Simulation summary

Task: estimate the DFT-r2SCAN result for a metal with a share of the trapped electrons at an O vacancy holding one H (charge -1; with two electrons trapped on metals) in amorphous In-Zn-O with In:Zn = 1:1 (remark: such values missed their lab check, which had only other elements; a learned potential made the glass; most sites may ionize in a larger cell; some sites aren't minima in HSE06; most sites are probably less stable than at charge +1).
Answer: unsigned ¹¹⁵In QCC (C_Q), avg. of 8 In sites 263 MHz, lowest absolute value of C_Q(¹¹⁵In) across 8 sites occupied by indium 62 MHz, magnitude of the ¹¹⁵In NQCC C_Q, highest of 8 In-occupied sites 520 MHz and standard deviation (1σ) of the magnitude of the ¹¹⁵In quadrupolar coupling constant C_Q over 8 In sites 142 MHz

Q: What does r2SCAN with a full core hole give for an O atom (neighbours In at 2.04 Å (which has 5 O), In at 2.24 Å (5 O), In at 2.26 Å (6 O), In at 2.29 Å (7 O); 2.7 Å from the defect) at an O vacancy (charge 0; the missing O was bonded to 4 In; nearest metals In at 1.6 Å, In at 1.8 Å, In at 2.4 Å, In at 2.5 Å and In at 3.7 Å) in In₂O₃ (amorphous) (remark: such values missed their lab check; a learned potential made the glass)?
A: The ΔE_onset (O K-edge XAS, relative to the same atom without the defect) is -0.21 eV and the O K-edge NEXAFS centroid shift referenced to the same atom without the defect is 0.19 eV.